First-principles data

Formula  System  Functional  Remark  0 K thermochemical limit for the reaction [eV]
the gas-phase dissociative ionization e⁻ + HfF4(SMe2) → HfF4⁺ + Me2S + 2 e⁻  -  r2SCAN-D4//ωB97X-D3(BJ)  not checked against measurements  14.50
gas-phase ion-pair formation e⁻ + SeCl(OMe) → SeCl⁻ + OCH3⁺ (rearranged) + e⁻  -  ωB97M-V//ωB97X-D3(BJ)  not checked against measurements  7.03
the gas-phase dissociative electron attachment e⁻ + EtCOOH → CH3CH2CO + OH⁻  parent molecule: propionic acid  r2SCAN-D4//ωB97X-D3(BJ)  not checked against measurements  2.92
electron-impact ion-pair formation from gas-phase Rh(SiH3) giving Rh⁺ + SiH3⁻  -  r2SCAN-D4//ωB97X-D3(BJ)  not checked against measurements; an atom's spin-orbit lowering may be too small  9.30